Simulation summary

Calculations on wurtzite AlN with In on 8.33% of the cation sites ((0001) film at +3% biaxial strain, one quasi-random Al44In4N48 cell, single domain) with r²SCAN (remark: not checked against measurements) yield a piezoelectric coefficient e33 of 1.98 C m⁻², a piezoelectric coefficient e31 of -0.40 C m⁻², a piezoelectric coefficient e15 of -0.13 C m⁻² and a piezoelectric modulus e31,f of a laterally clamped film of -1.09 C m⁻². With PBEsol, we obtain for AlN (wurtzite), Gd content 16.7% of cation sites ((0001) thin film under -1% biaxial strain, one quasirandom Al40Gd8N48 supercell, monodomain state) (remark: not checked against measurements) a piezoelectric coefficient e33 of 1.49 C m⁻², a piezoelectric coefficient e31 of -0.75 C m⁻², a piezoelectric coefficient e15 of -0.50 C m⁻² and a piezoelectric modulus e31,f of a laterally clamped film of -1.34 C m⁻². Calculations on aluminum-doped Hf0.5Zr0.5O2 in the polar Pca2_1 phase, Al on 6.25% of cation sites with compensating V_O on 1.56% of O sites (Hf15Zr15Al2O63 SQS (one configuration), (111) film, in-plane strain -1% biaxial, single domain, long axis labelled 1, polarization axis labelled 3 with its sense taken from the fluorite parent) with r²SCAN (remark: not checked against measurements) yield a piezoelectric coefficient e33 of -1.54 C m⁻², a piezoelectric coefficient e31 of -1.54 C m⁻², a piezoelectric coefficient e32 of -1.76 C m⁻², a piezoelectric coefficient e15 of -0.16 C m⁻² and a piezoelectric coefficient e24 of 0.91 C m⁻². Calculations on polar orthorhombic (Pca21) ZrO2 with La on 6.25% of the cation sites and H on 3.12% of the anion sites (stress-free, one quasi-random Zr30La2O62H2 cell, single domain, axis 1 the long one and 3 along the polarization as counted from fluorite) with HSE06 (remark: not checked against measurements) yield a piezoelectric coefficient e33 of -1.40 C m⁻², a piezoelectric coefficient e31 of -2.03 C m⁻², a piezoelectric coefficient e32 of -1.70 C m⁻², a piezoelectric coefficient e15 of -0.36 C m⁻² and a piezoelectric coefficient e24 of 0.55 C m⁻². Calculations on (Zn, Ti)-codoped w-AlN with Zn on 16.7% and Ti on 16.7% of cation sites ((0001) thin film under +2% biaxial strain, one quasirandom Al32Zn8Ti8N48 supercell, monodomain state) with PBEsol (remark: not checked against measurements) yield a piezoelectric coefficient e33 of 2.38 C m⁻², a piezoelectric coefficient e31 of -0.45 C m⁻², a piezoelectric coefficient e15 of -0.15 C m⁻² and a piezoelectric modulus e31,f of a laterally clamped film of -1.74 C m⁻². With PBEsol, we obtain for neodymium-doped HfO2 in the polar Pca2_1 phase, Nd on 6.25% of cation sites with compensating V_O on 1.56% of O sites (Hf30Nd2O63 SQS (one configuration), (111) film, in-plane strain +2% biaxial, single domain, long axis labelled 1, polarization axis labelled 3 with its sense taken from the fluorite parent) (remark: not checked against measurements) a piezoelectric coefficient e33 of -1.59 C m⁻², a piezoelectric coefficient e31 of -2.70 C m⁻², a piezoelectric coefficient e32 of -1.92 C m⁻², a piezoelectric coefficient e15 of -0.47 C m⁻² and a piezoelectric coefficient e24 of 0.65 C m⁻². With LDA, we obtain for wurtzite Al0.67Sc0.33N:Ge with 18.8% cation-site substitution and 6.25% of cation sites vacant for charge compensation (σ = 0, monodomain, single SQS configuration, Al20Sc16Ge9N48) (remark: not checked against measurements) a piezoelectric coefficient e33 of 2.69 C m⁻², a piezoelectric coefficient e31 of -0.57 C m⁻², a piezoelectric coefficient e15 of -0.24 C m⁻² and a piezoelectric modulus e31,f of a laterally clamped film of -2.24 C m⁻². With r2SCAN+rVV10, we obtain for GaN (wurtzite), Fe content 25% of cation sites (σ = 0, monodomain, single SQS configuration, Ga36Fe12N48) (remark: not checked against measurements; the gap is narrow, which makes responses unsure; an electronic state is unsure) a piezoelectric coefficient e33 of 0.81 C m⁻², a piezoelectric coefficient e31 of -0.42 C m⁻², a piezoelectric coefficient e15 of -0.24 C m⁻² and a piezoelectric modulus e31,f of a laterally clamped film of -0.68 C m⁻². With LDA, we obtain for La,Gd-codoped polar orthorhombic (Pca2_1) HfO2 with La on 3.12% and Gd on 3.12% of the cation sites and compensating vacancies on 1.56% of the O sites (fully relaxed, one Hf30LaGdO63 special quasirandom structure (SQS), single-domain, x_1 along the long axis and x_3 along P, with P referenced to fluorite) (remark: not checked against measurements) a piezoelectric coefficient e33 of -1.59 C m⁻², a piezoelectric coefficient e31 of -1.16 C m⁻², a piezoelectric coefficient e32 of -1.50 C m⁻², a piezoelectric coefficient e15 of -0.13 C m⁻² and a piezoelectric coefficient e24 of 0.66 C m⁻². Calculations on gadolinium-doped Hf0.5Zr0.5O2 in the polar Pca2_1 phase, Gd on 6.25% of cation sites with compensating V_O on 1.56% of O sites (Hf15Zr15Gd2O63 SQS (one configuration), (111) film, in-plane strain -2% biaxial, single domain, long axis labelled 1, polarization axis labelled 3 with its sense taken from the fluorite parent) with PBEsol (remark: not checked against measurements) yield a piezoelectric coefficient e33 of -1.78 C m⁻², a piezoelectric coefficient e31 of -0.85 C m⁻², a piezoelectric coefficient e32 of -1.62 C m⁻², a piezoelectric coefficient e15 of -0.10 C m⁻² and a piezoelectric coefficient e24 of 0.79 C m⁻². With r2SCAN+rVV10, we obtain for (Mg, Ti)-codoped w-AlN with Mg on 8.33% and Ti on 8.33% of cation sites ((0001) thin film under -1% biaxial strain, one quasirandom Al40Mg4Ti4N48 supercell, monodomain state) (remark: not checked against measurements) a piezoelectric coefficient e33 of 1.60 C m⁻², a piezoelectric coefficient e31 of -0.66 C m⁻², a piezoelectric coefficient e15 of -0.34 C m⁻² and a piezoelectric modulus e31,f of a laterally clamped film of -1.21 C m⁻². With r2SCAN+rVV10, we obtain for (Ca, Hf)-codoped w-AlN with Ca on 16.7% and Hf on 16.7% of cation sites ((0001) thin film under -1% biaxial strain, one quasirandom Al32Ca8Hf8N48 supercell, monodomain state) (remark: not checked against measurements) a piezoelectric coefficient e33 of 1.53 C m⁻², a piezoelectric coefficient e31 of -0.79 C m⁻², a piezoelectric coefficient e15 of -0.40 C m⁻² and a piezoelectric modulus e31,f of a laterally clamped film of -1.55 C m⁻². With HSE06, we obtain for wurtzite Zn0.67Mg0.33O:Hf with 2.08% cation-site substitution and 2.08% of cation sites vacant for charge compensation (σ = 0, monodomain, single SQS configuration, Zn30Mg16HfO48) (remark: not checked against measurements) a piezoelectric coefficient e33 of 1.60 C m⁻², a piezoelectric coefficient e31 of -0.51 C m⁻², a piezoelectric coefficient e15 of -0.37 C m⁻² and a piezoelectric modulus e31,f of a laterally clamped film of -1.50 C m⁻². With r2SCAN+rVV10, we obtain for yttrium-doped Hf0.5Zr0.5O2 in the polar Pca2_1 phase, Y on 6.25% of cation sites with compensating V_O on 1.56% of O sites (fully relaxed, one Hf15Zr15Y2O63 special quasirandom structure (SQS), single-domain, x_1 along the long axis and x_3 along P, with P referenced to fluorite) (remark: not checked against measurements) a piezoelectric coefficient e33 of -1.43 C m⁻², a piezoelectric coefficient e31 of -1.29 C m⁻², a piezoelectric coefficient e32 of -1.58 C m⁻², a piezoelectric coefficient e15 of -0.18 C m⁻² and a piezoelectric coefficient e24 of 0.65 C m⁻². With r2SCAN+rVV10, we obtain for beryllium-doped ZrO2 in the polar Pca2_1 phase, Be on 3.12% of cation sites with compensating V_O on 1.56% of O sites (Zr31BeO63 SQS (one configuration), (111) film, in-plane strain -2% biaxial, single domain, long axis labelled 1, polarization axis labelled 3 with its sense taken from the fluorite parent) (remark: not checked against measurements) a piezoelectric coefficient e33 of -2.43 C m⁻², a piezoelectric coefficient e31 of -1.22 C m⁻², a piezoelectric coefficient e32 of -1.95 C m⁻², a piezoelectric coefficient e15 of -0.10 C m⁻² and a piezoelectric coefficient e24 of 0.67 C m⁻². Calculations on (Zn, Ta)-codoped w-AlN with Zn on 33.3% and Ta on 16.7% of cation sites (σ = 0, monodomain, single SQS configuration, Al24Zn16Ta8N48) with HSE06 (remark: not checked against measurements; linear only in small strains) yield a piezoelectric coefficient e33 of 2.28 C m⁻², a piezoelectric coefficient e31 of -0.42 C m⁻², a piezoelectric coefficient e15 of -0.17 C m⁻² and a piezoelectric modulus e31,f of a laterally clamped film of -1.58 C m⁻². With r2SCAN+rVV10, we obtain for GaN (wurtzite), B content 4.17% of cation sites ((0001) thin film under -3% biaxial strain, one quasirandom Ga46B2N48 supercell, monodomain state) (remark: not checked against measurements) a piezoelectric coefficient e33 of 0.39 C m⁻², a piezoelectric coefficient e31 of -0.71 C m⁻², a piezoelectric coefficient e15 of -0.46 C m⁻² and a piezoelectric modulus e31,f of a laterally clamped film of -0.80 C m⁻². With PBEsol, we obtain for Pca2₁ HfO2 with La on 6.25% and Ta on 6.25% of the cation sites (Hf28La2Ta2O64 SQS (one configuration), (001) film, in-plane strain -2% biaxial, single domain, long axis labelled 1, polarization axis labelled 3 with its sense taken from the fluorite parent) (remark: not checked against measurements) a piezoelectric coefficient e33 of -0.90 C m⁻², a piezoelectric coefficient e31 of -0.97 C m⁻², a piezoelectric coefficient e32 of -1.29 C m⁻², a piezoelectric coefficient e15 of -0.01 C m⁻² and a piezoelectric coefficient e24 of 0.91 C m⁻². Calculations on polar orthorhombic (Pca21) HfO2 with Sc on 6.25% of the cation sites and compensating vacancies on 1.56% of the O sites ((001) film at -2% biaxial strain, one quasi-random Hf30Sc2O63 cell, single domain, axis 1 the long one and 3 along the polarization as counted from fluorite) with PBEsol (remark: not checked against measurements) yield a piezoelectric coefficient e33 of -0.63 C m⁻², a piezoelectric coefficient e31 of -0.70 C m⁻², a piezoelectric coefficient e32 of -1.35 C m⁻², a piezoelectric coefficient e15 of -0.01 C m⁻² and a piezoelectric coefficient e24 of 0.79 C m⁻². Calculations on yttrium-doped Hf0.5Zr0.5O2 in the polar Pca2_1 phase, Y on 12.5% of cation sites with compensating V_O on 3.12% of O sites (fully relaxed, one Hf14Zr14Y4O62 special quasirandom structure (SQS), single-domain, x_1 along the long axis and x_3 along P, with P referenced to fluorite) with LDA (remark: not checked against measurements; functionals disagree widely) yield a piezoelectric coefficient e33 of -0.75 C m⁻². With r²SCAN, we obtain for strontium-doped ZrO2 in the polar Pca2_1 phase, Sr on 6.25% of cation sites with compensating V_O on 3.12% of O sites (Zr30Sr2O62 SQS (one configuration), (111) film, in-plane strain 0% biaxial, single domain, long axis labelled 1, polarization axis labelled 3 with its sense taken from the fluorite parent) (remark: not checked against measurements) a piezoelectric coefficient e33 of -1.36 C m⁻², a piezoelectric coefficient e31 of -1.43 C m⁻², a piezoelectric coefficient e32 of -2.09 C m⁻², a piezoelectric coefficient e15 of -0.40 C m⁻² and a piezoelectric coefficient e24 of 0.56 C m⁻². With LDA, we obtain for yttrium-doped Hf0.5Zr0.5O2 in the polar Pca2_1 phase, Y on 12.5% of cation sites with compensating V_O on 3.12% of O sites (Hf14Zr14Y4O62 SQS (one configuration), (001) film, in-plane strain +2% biaxial, single domain, long axis labelled 1, polarization axis labelled 3 with its sense taken from the fluorite parent) (remark: not checked against measurements) a piezoelectric coefficient e33 of -1.44 C m⁻², a piezoelectric coefficient e31 of -0.71 C m⁻², a piezoelectric coefficient e32 of -1.10 C m⁻², a piezoelectric coefficient e15 of -0.01 C m⁻² and a piezoelectric coefficient e24 of 0.59 C m⁻². Calculations on BeO (wurtzite), Zn content 33.3% of cation sites (σ = 0, monodomain, single SQS configuration, Be32Zn16O48) with r2SCAN+rVV10 (remark: not checked against measurements) yield a piezoelectric coefficient e33 of 0.68 C m⁻², a piezoelectric coefficient e31 of -0.39 C m⁻², a piezoelectric coefficient e15 of -0.25 C m⁻² and a piezoelectric modulus e31,f of a laterally clamped film of -0.61 C m⁻². With r²SCAN, we obtain for (Mg, Si)-codoped w-GaN with Mg on 8.33% and Si on 8.33% of cation sites ((0001) thin film under 0% biaxial strain, one quasirandom Ga40Mg4Si4N48 supercell, monodomain state) (remark: not checked against measurements) a piezoelectric coefficient e33 of 0.74 C m⁻², a piezoelectric coefficient e31 of -0.41 C m⁻², a piezoelectric coefficient e15 of -0.28 C m⁻² and a piezoelectric modulus e31,f of a laterally clamped film of -0.60 C m⁻².